HSE06 on r²SCAN geometries predicts that an O atom (bonded to 2 In and 1 Ga; 3.00 Å from the defect) at an O vacancy holding one H (charge +1; as H on metal; the missing O was bonded to 1 In and 2 Ga; nearest metals Ga at 1.5 Å, Ga at 2.0 Å, In at 2.5 Å, In at 3.2 Å and Ga at 3.6 Å) in amorphous InGaZnO4 (cooled at 3 K/ps) (remark: such values missed their lab check; a learned potential made the glass; includes a lasting rearrangement of the glass) has a NQCC C_Q for ¹⁷O of 5.46 MHz.